Crystal & Space group & System & Theory & Largest spin moment on one atom [μB] \\
\hline
gallium(II) selenide & - & neutral gallium vacancy defect in a sheet, 36 atoms/cell & DFT-PBEsol & 0.017 \\
CoNiBr4 & C2/m & sheet, 2 layers & DFT-PBEsol & 2.386 \\